DFT results

According to PBEsol ΔSCF on r2SCAN geometries, a Mg-for-Zr substitution complexed with a missing O atom in monoclinic zirconia (charge -2, on the O site with 4 Zr at 2.15 to 2.27 Å, atom: Zr with 6 O at 2.09 to 2.22 Å, 2.1 Å from the defect) (remark: such values missed their lab check, which had only other elements) has a Zr 3d core-level shift (CLS) referenced to the ideal bulk crystal of -1.27 eV.